DFT results

At the HISS level, the V_O-C_O complex in monoclinic Ga₂O₃ (on the O site with 3 Ga neighbours at a mean 1.91 Å and the O site with 4 Ga neighbours at a mean 2.01 Å, net spin 0 μB at charge +2 and 1 μB at charge +1, in a metastable form at charge +2) (remark: one charge is never the lowest (negative U); such values missed their lab check) shows a vertical emission energy for radiative capture of an electron by the defect in charge state +2 of 1.95 eV and a vertical photoionisation energy for electron release from charge state +1 of 3.99 eV.
According to DD-r2SCAN, the V_Zr-V_O complex in HfZrO₄ (Pc) (on the O site with 2 Hf + 1 Zr neighbours at a mean 2.11 Å, net spin 0 μB at charge +2 and 1 μB at charge +1, in a metastable form at charge +2) (remark: a lower electronic state was found; such values missed their lab check) has a vertical emission energy for radiative capture of an electron by the defect in charge state +2 of 0.80 eV.
According to DFT (r2SCAN), an Ag_Si center in 3C-SiC (net spin 3 μB at charge 0 and 2 μB at charge -1) (remark: the spin is unsure; such energies were too low in their lab check) has a vertical emission energy for radiative capture of an electron by the defect in charge state 0 of 0.22 eV, a vertical photoionisation energy for electron release from charge state -1 of 0.67 eV, a vertical emission energy for radiative hole capture at charge state -1 of 1.05 eV and a vertical excitation energy from the VBM to the defect level, initial charge state 0 of 1.50 eV.
At the HISS level, an Ag_Mg center in MgO (net spin 1 μB at charge +2 and 2 μB at charge +1) (remark: such values missed their lab check) shows a vertical emission energy for radiative capture of an electron by the defect in charge state +2 of 5.72 eV and a vertical excitation energy from the VBM to the defect level, initial charge state +2 of 2.09 eV.